Calculated properties

[rev-vdW-DF2//r²SCAN+rVV10] bare ruthenium(0001), reaction AlMe3 → C3H8Al* + H* (by C-H scission; AlMe3 = trimethylaluminium) at a full inhibitor layer of aniline (bound by aniline → C6H6N* + ½ H2; 1.9 per nm²), cell footprint 1.57 nm² (remark: not checked against measurements; other bonds change too): reaction energy (from the separated reactants to the adsorbed products) = -1.59 eV